Computed values

When Sc_Si in diamond cubic silicon (No. 227) (in its lowest form at each charge) is calculated with DFT (r2SCAN), the relaxation volume (charge state +1, electron reservoir at the VBM) is 5.1 Å3, the relaxation volume for q = +1, EF at the CBM is 2.3 Å3, the formation energy shift per percent of tensile biaxial (001) strain, q = +1, at EF = EV is -39 meV/%, the strain sensitivity of the defect formation energy under [110] uniaxial tensile stress, signed minimum over orientations (q = +1, Fermi level at VBM) is -89 meV/% and the upper limit over orientations of the formation energy vs. tensile strain slope, uniaxial stress along [110], charge +1, Fermi energy at the valence band edge is 52 meV/%.